Computed values

gaseous Sr(O2CH)2, name: bis(formato)strontium
functional: ωB97X-D3(BJ)
strontium–oxygen distance (centre to ligand): 2.453 Å
smallest O–Sr–O bond angle: 54 °
θ_max(O–Sr–O): 143 °

gaseous SrO⁺, doublet, cation of: strontium monoxide
functional: ωB97X-D3(BJ)
R_Sr–O: 2.129 Å

gaseous Sr(OEt)2
functional: PBE0-D3(BJ)
Sr-O bond distance, center to ligand: 2.152 Å
intrinsic atomic orbital partial charge on the central strontium: 1.92 e
QTAIM charge on the central Sr: 1.64 e

gaseous Sr(dmae)2, dmae: 2-dimethylaminoethoxo
functional: PBE0-D3(BJ)
Sr-O bond distance, center to ligand: 2.246 Å
Sr-N bond distance, center to ligand: 2.700 Å
intrinsic atomic orbital partial charge on the central strontium: 1.84 e
QTAIM charge on the central Sr: 1.60 e

gaseous Sr(O2CH)⁺, singlet, cation of: (formato)strontium
functional: ωB97X-D3(BJ)
strontium–oxygen distance (centre to ligand): 2.315 Å
O–Sr–O valence angle: 57 °